At the PBEsol level, RuCo2Ni2Al5 [Amm2] shows an enthalpy of formation of -0.6 eV per atom.
According to PBEsol, Co3Pt [I4/mmm] has an enthalpy of formation of 0.0 eV per atom.
At the OFR2 level, Rh2Mg2Si [P4/mbm] (remark: doubtful: it includes the strain energy of another functional's geometry) shows an enthalpy of formation of -0.6 eV per atom.
At the MS2 level, Al3Cu3SiSe8 [P-4] (remark: doubtful: it includes the strain energy of another functional's geometry) shows an enthalpy of formation of -0.6 eV per atom.
According to BEEF-vdW, V2Ti3N4 [C2/m] (remark: doubtful: it includes the strain energy of another functional's geometry) has an enthalpy of formation of -1.4 eV per atom.
At the LDA level, CrW [Pm-3m] (remark: doubtful: it includes the strain energy of another functional's geometry) shows an enthalpy of formation of 0.1 eV per atom.
According to SevenNet-l3i5 (machine-learned potential), Co2FeMnAs2 [Pmc2_1] has an enthalpy of formation of -0.2 eV per atom.
At the r2SCAN+rVV10 level, Hf6CN [P-31c] (remark: doubtful: it includes the strain energy of another functional's geometry) shows an enthalpy of formation of -0.8 eV per atom.
According to TM, hexagonal perovskite barium nickel trioxide has an enthalpy of formation of -1.9 eV per atom.
At the r²SCAN level, Mo2Hf2C3 [C2/m] shows an enthalpy of formation of -0.7 eV per atom.
According to r²SCAN, Ga5PAs4 [I-4m2] has an enthalpy of formation of -0.5 eV per atom.
According to r²SCAN, Zn3Pd4Sc2 [C2/m] has an enthalpy of formation of -0.7 eV per atom.
According to SG4, Sr4PoS3 [Pm-3m] (remark: doubtful: it includes the strain energy of another functional's geometry) has an enthalpy of formation of -1.8 eV per atom.
At the r2SCAN-L level, Sn4Hg2TeSSe4 [Cmmm] (remark: doubtful: it includes the strain energy of another functional's geometry) shows an enthalpy of formation of -0.3 eV per atom.
At the r²SCAN level, In2PSb [Cm] shows an enthalpy of formation of -0.3 eV per atom.
According to N12, GaCu2AgSc4 [R-3m] (remark: doubtful: it includes the strain energy of another functional's geometry) has an enthalpy of formation of -0.3 eV per atom.
At the PBEsol level, TlRbI2 [R3m] shows an enthalpy of formation of -1.2 eV per atom.
According to OFR2, Ni2Ir [I4/mmm] (remark: doubtful: it includes the strain energy of another functional's geometry) has an enthalpy of formation of 0.1 eV per atom.
According to HSE06, Pt3Ir [Pm-3m] (remark: doubtful: it includes the strain energy of another functional's geometry) has an enthalpy of formation of 0.1 eV per atom.
According to LDA, TaTiN [P3m1] (remark: doubtful: it includes the strain energy of another functional's geometry) has an enthalpy of formation of -1.4 eV per atom.
According to r²SCAN, Sn4Ru [Ccce] (remark: doubtful: this method may have relaxed the cell to another structure than the given one) has an enthalpy of formation of 0.0 eV per atom.
According to AM05, RhLiSe2 [P-3m1] (remark: doubtful: it includes the strain energy of another functional's geometry) has an enthalpy of formation of -0.7 eV per atom.
According to r²SCAN, InCu8 [I4/mmm] has an enthalpy of formation of 0.0 eV per atom.
At the r2SCAN+SOC level, CdMg5Ir8Si2 [Amm2] (remark: doubtful: it includes the strain energy of another functional's geometry) shows an enthalpy of formation of -0.4 eV per atom.
At the SevenNet-l3i5+D3(BJ) (machine-learned potential) level, Sb3AsS6 [Pmc2_1] shows an enthalpy of formation of -0.3 eV per atom.
At the PET-MAD-S 1.6 (machine-learned potential) level, Ga2V8C3N3 [P-3m1] shows an enthalpy of formation of -0.8 eV per atom.
At the HSE06 level, Ta4Al2CN [P-3m1] (remark: doubtful: it includes the strain energy of another functional's geometry) shows an enthalpy of formation of -0.7 eV per atom.
According to PBEsol, IrKTeSe [C2/m] has an enthalpy of formation of -0.5 eV per atom.
According to PBEsol, brownmillerite-type C2A has an enthalpy of formation of -3.1 eV per atom. In the lab, Ca2Al2O5 (phase not stated) shows a formation enthalpy of -707 kcal/mol (298 K).
At the PET-MAD-S 1.6 (machine-learned potential) level, MoNb2TaAs4 [P1] shows an enthalpy of formation of -0.6 eV per atom.
According to HSE06, Zr4GeC2As [P-6m2] (remark: doubtful: it includes the strain energy of another functional's geometry) has an enthalpy of formation of -1.0 eV per atom.
At the r²SCAN level, MnAg8 [I4/mmm] (remark: doubtful: it includes the strain energy of another functional's geometry) shows an enthalpy of formation of 0.0 eV per atom.